r²SCAN predicts that an O atom (bonded to 2 In and 2 Zn; 3.56 Å from the defect) at an O vacancy holding one H (charge -1; as H on metal; the missing O was bonded to 2 In and 2 Zn; nearest metals Zn at 1.9 Å, Zn at 2.0 Å, In at 2.2 Å, In at 2.4 Å and Zn at 3.3 Å) in non-crystalline In-Zn oxide of metal composition In:Zn = 1:2 (remark: not checked against measurements; a learned potential made the glass; it may ionize in a larger cell; metals trap two of the electrons, and in HSE06 such forms are almost never as stable as charge +1; without the cell's charged background, about 0.2 eV higher per unit of positive charge; with the core hole its sign may differ) has an O 1s BE shift (initial state only) vs. mean O BE of the defect-free film of 0.13 eV and an initial-state ΔBE(O 1s) vs. the same atom without the defect of -0.02 eV.
r²SCAN predicts that an O atom (bonded to 1 Ga and 2 Zn; 3.02 Å from the defect) at an O vacancy holding one H (charge -1; as H on metal; the missing O was bonded to 2 In and 1 Zn; nearest metals Zn at 1.8 Å, In at 2.3 Å, In at 2.3 Å, Ga at 3.2 Å and Ga at 3.7 Å) in a-InGaZnO4 at a low density of 4.75 g/cm³ (remark: not checked against measurements; a learned potential made the glass; metals trap two of the electrons, and in HSE06 such forms are almost never as stable as charge +1; without the cell's charged background, about 0.2 eV higher per unit of positive charge; with the core hole its sign may differ) has an O 1s BE shift (initial state only) vs. mean O BE of the defect-free film of -0.15 eV and an initial-state ΔBE(O 1s) vs. the same atom without the defect of -0.04 eV.